Calculated properties

formula  symmetry  theory  result
Cs3OCl  Pnma  r²SCAN+rVV10  elastic constant C11 25.3 GPa; elastic constant C12 17.5 GPa; elastic constant C13 13.9 GPa; elastic constant C22 28.0 GPa; elastic constant C23 13.7 GPa; elastic constant C33 29.9 GPa
Ca5As8  C2/m  r²SCAN+rVV10  elastic constant C44 39.3 GPa; elastic constant C55 41.1 GPa; elastic constant C66 34.5 GPa; elastic constant C15 -9.6 GPa; elastic constant C25 12.1 GPa; elastic constant C35 0.5 GPa
MnCo3B4  Pm  r²SCAN  elastic constant C46 -4.0 GPa
WMoB2  I-4m2  r²SCAN  elastic constant C11 590 GPa; elastic constant C12 221 GPa; elastic constant C13 217 GPa; elastic constant C33 589 GPa; elastic constant C44 234 GPa; elastic constant C66 264 GPa